Simulation summary

Ca₃In₁₂Sn (P4/mmm, tetragonal), Pb_In (site 3 of 5), 1 of 24 replaced by PBEsol -> ΔE_sub 0.0 eV
Na₂MnGeO₄ (Pc, monoclinic), Cu_Mn, 1 of 4 replaced by HSE06 (remark: doubtful: the cell isn't fully relaxed) -> ΔE_sub 3.1 eV
Sc₃Zr (P6̄m2, hexagonal), Hf_Zr, 1 of 9 replaced by vdW-DF-cx (remark: doubtful: it includes the strain energy of another functional's geometry) -> ΔE_sub 0.0 eV
K₂LiSb (Cmcm, orthorhombic), Co_Li, 1 of 8 replaced by r²SCAN+rVV10 -> ΔE_sub 1.6 eV